Simulation summary

| crystal | system | functional | remark | lattice thermal conductivity at 300 K (with only the defect's mass change) [W/(m K)] | lattice thermal conductivity at 300 K (with only the defect's force-constant change) [W/(m K)] |
|---|---|---|---|---|---|
| 4H-SiC | Au_Si, 4H polytype, hexagonal (h) Si site, neutral, 3 unpaired electrons, 1e20 defects/cm³, averaged over directions | HSE06 (partly with r2SCAN force constants) + T-matrix and Boltzmann transport | the same calculation in r2SCAN missed its lab check; leaves out scattering by the defect's spin or reorientation; from a small supercell, whose images affect the defect strongly | 142 | 277 |